Simulation summary

r2SCAN+U predicts that the (10$\bar{1}$) facet of Ca$_{2}$ScMoO$_{6}$ (No. 14) (outermost layer O, subsurface O and O) has a tensile surface stress averaged over directions of 2.2 N/m. DFT (r2SCAN) predicts that the (100) surface of B20 MnSi (P213) (ending in MnSi over MnSi) has a tensile surface stress averaged over directions of 1.7 N/m. DFT (r2SCAN) gives the (010) surface of LaMg2Ni2 (C2/m) (ending in LaMg2Ni2 over LaMg2Ni2) a tensile surface stress averaged over directions of 1.0 N/m. r2SCAN+U gives the (100) facet of Fe$_{10}$O$_{11}$ (No. 2) (outermost layer O, subsurface Fe and FeO) a tensile surface stress averaged over directions of 0.9 N/m. DFT (r2SCAN) predicts that the (10$\bar{1}$4) facet of TlYbS$_{2}$ (No. 166) (outermost layer S, subsurface TlYb) has a tensile surface stress averaged over directions of 0.6 N/m. DFT (r2SCAN) predicts that the (110) facet of HoAu$_{2}$ (No. 139) (outermost layer HoAu$_{2}$, subsurface HoAu$_{2}$) has a tensile surface stress averaged over directions of 1.7 N/m. DFT (r2SCAN) predicts that the (10-12) surface of YbAl2Ge2 (P-3m1) (ending in Ge over Al) has a tensile surface stress averaged over directions of 1.8 N/m. DFT (r2SCAN) gives the (001) facet of Ta$_{2}$O$_{5}$ (No. 5) (outermost layer O, subsurface Ta) a tensile surface stress averaged over directions of 2.0 N/m. DFT (r2SCAN) gives the (111) facet of B2 LiHg (outermost layer a half layer of Hg, subsurface Li) a tensile surface stress averaged over directions of 0.2 N/m. DFT (r2SCAN) predicts that the (0001) facet of KCu$_{4}$As$_{2}$ (No. 166) (outermost layer a half layer of K, subsurface As) has a tensile surface stress averaged over directions of 0.2 N/m. DFT (r2SCAN) predicts that the (112) facet of orthorhombic Mo$_{2}$NiB$_{2}$ (outermost layer B, subsurface Mo) has a tensile surface stress averaged over directions of 3.9 N/m. DFT (r2SCAN) predicts that the (010) facet of SrPdIn$_{4}$ (No. 63) (outermost layer a half layer of In, subsurface In) has a tensile surface stress averaged over directions of 0.4 N/m. DFT (r2SCAN) gives the (103) facet of Mn$_{2}$CoAl$_{3}$ (No. 123) (outermost layer MnAl, subsurface CoAl) a tensile surface stress averaged over directions of 0.8 N/m. DFT (r2SCAN) predicts that the (010) facet of MgZn$_{2}$S$_{3}$ (No. 44) (outermost layer ZnS, subsurface MgS) has a tensile surface stress averaged over directions of 0.1 N/m. r2SCAN+rVV10 gives the (010) facet of ordered HgTe$_{0.25}$S$_{0.75}$ (No. 31) (outermost layer Hg, subsurface Te) a tensile surface stress averaged over directions of 0.5 N/m. r2SCAN+rVV10 predicts that the (101) facet of TlCdBr$_{3}$ (No. 62) (outermost layer Br, subsurface Tl) has a tensile surface stress averaged over directions of 0.2 N/m. DFT (r2SCAN) predicts that the (01$\bar{1}$2) facet of Y$_{2}$Rh$_{3}$Ge (No. 166) (outermost layer a half layer of RhGe, subsurface Y) has a tensile surface stress averaged over directions of 2.5 N/m. r2SCAN+rVV10 gives the (010) facet of Na$_{3}$GeTe$_{3}$ (No. 14) (outermost layer Na, subsurface Te) a tensile surface stress averaged over directions of 0.1 N/m. DFT (r2SCAN) predicts that the (110) facet of Heusler ScAu$_{2}$In (outermost layer ScAu$_{2}$In, subsurface ScAu$_{2}$In) has a tensile surface stress averaged over directions of 2.2 N/m. r2SCAN+U predicts that the (010) surface of Ag2VO(P2O7) (P21/c) (ending in O over Ag) has a tensile surface stress averaged over directions of 0.9 N/m. DFT (r2SCAN) predicts that the (001) facet of LaOs$_{2}$B$_{2}$ (No. 70) (outermost layer Os, subsurface LaB$_{2}$) has a tensile surface stress averaged over directions of 0.9 N/m. DFT (r2SCAN) gives the (001) facet of LaCrS$_{3}$ (No. 62) (outermost layer S, subsurface La) a tensile surface stress averaged over directions of 0.2 N/m. DFT (r2SCAN) gives the (001) facet of CuAl$_{3}$P$_{2}$Se$_{2}$ (No. 115) (outermost layer a half layer of Cu, subsurface Se) a tensile surface stress averaged over directions of -0.1 N/m. DFT (r2SCAN) predicts that the (001) facet of YIrSi$_{2}$ (No. 71) (outermost layer a half layer of Y, subsurface 2 Si) has a tensile surface stress averaged over directions of -0.8 N/m. DFT (r2SCAN) predicts that the (001) facet of CaB$_{2}$C$_{2}$ (No. 140) (outermost layer a half layer of Ca, subsurface B$_{2}$C$_{2}$) has a tensile surface stress averaged over directions of -0.5 N/m. DFT (r2SCAN) gives the (110) facet of YPdGa$_{2}$ (No. 63) (outermost layer Y, subsurface Pd) a tensile surface stress averaged over directions of 1.2 N/m. DFT (r2SCAN) predicts that the (100) facet of VCr$_{2}$Ga (No. 40) (outermost layer a half layer of Cr, subsurface VCrGa, pattern: 2 of 2 that end so) has a tensile surface stress averaged over directions of 0.9 N/m. DFT (r2SCAN) predicts that the (10$\bar{1}$0) facet of Ba$_{5}$Cr$_{5}$O$_{14}$ (No. 164) (outermost layer Ba$_{2}$CrO$_{2}$, subsurface O) has a tensile surface stress averaged over directions of 0.8 N/m. DFT (r2SCAN) gives the (110) facet of Y$_{7}$In$_{3}$N$_{2}$ (No. 65) (outermost layer a half layer of Y, subsurface YN, Y and In) a tensile surface stress averaged over directions of 1.7 N/m. DFT (r2SCAN) predicts that the (10$\bar{1}$0) facet of Co$_{2}$Al$_{2}$Si (No. 164) (outermost layer a half layer of Si, subsurface CoAl) has a tensile surface stress averaged over directions of 1.3 N/m. DFT (r2SCAN) gives the (101) facet of Mg$_{8}$Pd (No. 139) (outermost layer a half layer of Mg$_{2}$Pd, subsurface 3 Mg) a tensile surface stress averaged over directions of 1.1 N/m. DFT (r2SCAN) gives the (001) facet of Sc$_{3}$S$_{4}$ (No. 12) (outermost layer S, subsurface Sc) a tensile surface stress averaged over directions of 0.2 N/m.